bilayer of GaSe-type Ga2SSe (Se-Ga-Ga-S from the bottom) on H-MoTe2 with its upper layer shifted 1/6 of the cell's long diagonal from AbA AccA stacking, sites lettered from the bottom, anions in capitals, strained to a common lattice, AbA BaaB is at 1/3 by r²SCAN+rVV10 (remark: not checked against measurements) -> energy relative to AbA BaaB stacking 45.14 meV per unit cell, interlayer spacing between the facing atomic planes 3.807 Å, electrostatic potential step (vacuum above minus below) -186.6 mV